DFT results

HSE06 on r²SCAN geometries gives a Zn atom (bonded to 3 O; to 4 O without the defect; 2.11 Å from the defect) at an O vacancy (charge 0; the missing O was bonded to 2 Ga and 1 Zn; nearest metals Ga at 1.5 Å, Ga at 1.5 Å, Zn at 2.1 Å, Zn at 3.0 Å and Zn at 3.4 Å) in gallium zinc oxide (amorphous, 1 Ga per 5 Zn) (remark: such values missed their lab check; a learned potential made the glass) a ⁶⁷Zn quadrupolar coupling constant C_Q of 40.2 MHz.

LAK on r²SCAN geometries gives an O atom (bonded to 3 In and 1 Zn; 2.56 Å from the defect) at an O vacancy with one H 2.2 Å away (charge -1; as H on metal; the missing O was bonded to 1 In, 1 Ga and 2 Zn; the metals nearest to the vacant site are Zn at 1.4 Å, Ga at 1.5 Å, Zn at 2.0 Å, In at 2.4 Å and Zn at 3.4 Å) in amorphous In-Ga-Zn-O (In:Ga:Zn = 4:2:3) (remark: such values missed their lab check; a learned potential made the glass; it may ionize in a larger cell; metals trap two of the electrons, and in HSE06 such forms are almost never as stable as charge +1) a ¹⁷O NMR quadrupolar coupling parameter C_Q of -2.92 MHz.

r²SCAN+rVV10 on rescaled r²SCAN geometries gives interstitial F in IrSi (space group Pnma) (F takes a site of Si and pushes that atom out, under 1 bar of F2, if no compound forms) (remark: not checked against measurements) a log10 of the equilibrium concentration of dissolved F in atoms per host atom at 100 °C of -11.0, a log10 of the equilibrium concentration of dissolved F in atoms per host atom at 400 °C of -8.0 and a log10 of the equilibrium concentration of dissolved F in atoms per host atom at 800 °C of -6.6.

r²SCAN gives oxygen vacancy in TiN(001)/m-HfO2(010)/TiN(001) stack (+7.5 O/nm²) (in m-HfO2, 9.6 Å from the outermost atomic plane of the electrode at interface 1, coordinated by 4 Hf, 9.4×10¹³ cm⁻²) (remark: one site in one model; another charge is nearly as low) a charge state q(EF = EF,electrode) of 1 e, a Bader charge transfer from defect to electrode, in electrons gained by the electrode of 0.35 and a shortest distance across the vacancy, Hf-Hf of 3.54 angstrom.

optB88-vdW on rev-vdW-DF2 geometries predicts that an ordered monolayer of the phosphonic acid C11H23O3P (R-PO(OH)2 → RPO3H* + ½ H2, R = undec-10-enyl) on (111) face of bare gold (packing density 3.43 molecules/nm², 1 per supercell) (remark: not checked against measurements; without the herringbone reconstruction) has an energy change per molecule on reaction of the gas with the uncoated surface (negative if energy is released) of -1.68 eV.

harmonic transition-state theory on r²SCAN+rVV10//rev-vdW-DF2 gives the reaction Al(iPr-amd)(CH3)2* → Al(iPr-amd)(CH3)* + CH3* on Al/Cu-terminated θ-CuAl2(101) (iPr-amd: N,N'-diisopropylacetamidinate) (remark: the same calculation in rev-vdW-DF2 missed its lab check on barriers; an earlier saddle may be higher; no saddle was found on the path) a decadic logarithm of the forward rate coefficient in s⁻¹ at 200 °C of 11.3, a decadic logarithm of the forward rate coefficient in s⁻¹ at 300 °C of 11.7, a decadic logarithm of the forward rate coefficient in s⁻¹ at 400 °C of 12.0, a log10(k_rev/s⁻¹) at 300 °C, per site at unit coverages of 3.9 and a log10 of the reaction probability per gas-surface collision at 300 °C of 0.0.

r²SCAN gives Cl substituting for N at the (10-12) twin boundary in WC-type TaN (substituting on the most open N site, one solute atom per 0.69 nm²) (remark: not checked against measurements) a bulk-to-segregation-site energy difference for the solute, substitutional in bulk TaN as reference (negative = exothermic segregation) of -2.67 eV.

r²SCAN+rVV10 gives a 4-atom Nb cluster on bare Ge(100), with buckled dimers (p(2×2)) (lowest flat-lying form) (remark: an atom lies within the surface; the flat form isn't level) a closest Nb···Nb contact within the cluster of 2.62 angstrom, a shortest bond length to surface Ge of 2.60 angstrom, a cluster net charge from Bader analysis of 2.60 e, a Hirshfeld-partitioned net spin moment on the supported cluster of 0.0 μ_B and a cluster–support adhesion energy, E_adh (gas-phase cluster fixed in the adsorbed geometry as reference, positive for binding) of 13.02 eV.

ωB97M-V/SMD//B3LYP-D4 with no outer waters predicts that the aqueous conversion of [Ti(C2H4NO2)(OH)(H2O)3]²⁺ (distorted octahedral, singlet, ligand bound by 1 O on N and 1 carbonyl O, protonated at amide N) to [Ti(C2H4NO2)(OH)(H2O)4]²⁺ (pentagonal bipyramidal, singlet, ligand bound by 1 O on N and 1 carbonyl O, protonated at amide N) (balanced by liquid water; ligand, in any protonation state: acetohydroxamate) (remark: not checked against measurements) has a standard Gibbs energy change (ΔG°, 25 °C) of 6.7 kJ mol⁻¹.

DD-RSH-CAM predicts that Mn on Al's site in Al7BN8 (space group Cm) (an ordered alloy, on the 4b site with 4 N neighbours at a mean 1.90 Å) (remark: less sure for a partly filled d or f shell; a charge may not be stable; this method missed its lab check) has a (3+/2+) CTL above the VBM of 0.24 eV and a (3+/2+) CTL below the CBM of 5.65 eV.

HSE06 on r²SCAN geometries gives an O atom (bonded to 1 In, 2 Ga and 1 Zn; 2.30 Å from the defect) at an O vacancy (charge +2; the missing O was bonded to 1 In, 1 Ga and 1 Zn; nearest metals Ga at 2.0 Å, Zn at 2.3 Å, In at 2.8 Å, Ga at 3.1 Å and Zn at 3.1 Å) in amorphous In-Ga-Zn oxide (In:Ga:Zn = 1:4:1) (remark: such values missed their lab check; a learned potential made the glass; includes a lasting rearrangement of the glass) a ¹⁷O NMR quadrupolar coupling parameter C_Q of 2.52 MHz.

r²SCAN+rVV10 gives In/La co-doped zinc-blende AlN (8.33% In and 8.33% La, as fractions of cation sites) (unstressed, disorder represented by a single Al40In4La4N48 quasirandom cell) a mean Bader charge on Al atoms of 2.48 e, a mean Bader charge on La atoms of 1.79 e, a mean Bader charge on In atoms of 1.48 e and a mean Bader charge on N atoms of -2.34 e.

r²SCAN ΔSCF on r²SCAN+rVV10 geometries gives a C atom (in C2H5Zn; bonded to 3 H and C) of reacted ZnEt2 (split into C2H5Zn (on F) and C2H5 (on Al)) on AlN (0001) face with adsorbed fluorine (F/top-layer Al atomic ratio = 0.75) (surface concentration Γ = 1.00 nm⁻²) (remark: not checked against measurements; the slab has an unscreened polarization field; other products may be lower) a ΔBE(C 1s) relative to the C bonded to 3 H and C in gaseous diethylzinc of -0.96 eV, an initial-state part of the C 1s shift (relative to C bonded to 3 H and C in gaseous ZnEt2) of -0.16 eV and a C 1s CLS, final-state part, vs. C bonded to 3 H and C in ZnEt2(g) of -0.80 eV.

HSE06 on r²SCAN geometries gives an O atom (bonded to 1 In and 2 Ga; 3.71 Å from the defect) at interstitial H (charge +1; as a hydroxyl; nearest metals Ga at 2.5 Å, In at 2.6 Å, In at 2.9 Å, Ga at 3.1 Å and Ga at 3.2 Å) in indium gallium oxide (amorphous, 1 In per 1 Ga) (remark: such values missed their lab check; a learned potential made the glass) a ¹⁷O NMR quadrupolar coupling parameter C_Q of 5.55 MHz.

LAK on r²SCAN geometries predicts that a Ga atom (bonded to 4 O; 3.52 Å from the defect) at an O vacancy (charge 0; the missing O was bonded to 2 Ga and 1 Zn; nearest metals Ga at 1.4 Å, Ga at 1.7 Å, Zn at 2.1 Å, Ga at 3.5 Å and Ga at 3.8 Å) in gallium zinc oxide (amorphous, 2 Ga per 1 Zn) (remark: such values missed their lab check; a learned potential made the glass) has a quadrupole interaction constant C_Q of the ⁷¹Ga nucleus of 15.7 MHz.

PBEsol ΔSCF on r²SCAN+rVV10 geometries gives an N atom (bonded to H, C and Si, and to Mg of the surface; one of 2 alike) of intact adsorbed SiH2(NHtBu)2 on bare MgO(100) (coverage 0.71 per nm²) (remark: its lab check passed, but had no case like this) a N 1s binding energy (referenced to the vacuum level of the adsorbate-free surface, calibrated to one measured line) of 402.75 eV.